compound	space group	case	theory	remark	computed electronic band gap [eV]
Sb3Cl14Br	No. 87	-	r²SCAN	-	0.94
C2H8ClN5O	P-1	-4.5% uniaxial strain along [001]	HSE06+D3(BJ)	-	5.92
Ti2TaCo	Ama2	-	DFT-LDA	-	0.00
TiRu6Si5	Cmmm	+1% uniaxial strain along [010], other dimensions held	r²SCAN	-	0.00
lead mercury selenide (Pb2HgSe3)	No. 71	-	BLYP	-	0.00
ordered Zr1.5Ti0.5CPb	No. 156	-	GGA-PBEsol	-	0.00
TaNb2WC4	R-3m	R-3m order with 40% unlike pairs	HSE	-	0.00
ordered CaMg0.5Zn1.5Ag2	No. 115	-	HSE	-	0.00
platinum fluoride (PtF2)	No. 136	-	DFT-LDA	doubtful: a missing or small moment may come from starting with too little spin, or none	0.00
Co-Ru-Cu-Al compound CoRuCuAl2	No. 99	+5.4% shear deformation between [001] and [100]	r²SCAN	-	0.00
Sn2H2Cl4	No. 14	1 GPa	HSE	-	4.30
Hf-Cd compound HfCd	No. 129	-	HSEsol	-	0.00